Within optB88-vdW//rev-vdW-DF2, the reaction SiI2(CH3)2* → SiI2CH3* + CH3* on Mo(110) (remark: not checked against measurements) is found to have a reaction energy (each species adsorbed separately) of -0.32 eV. Within r²SCAN+rVV10, the reaction H2 → H* + H* on clean Rh(111) (0.99 nm² supercell) (remark: not checked against measurements; r2SCAN+rVV10's magnetism here may be an artefact) is found to have a reaction energy (from the separated reactants to the adsorbed products) of -1.24 eV.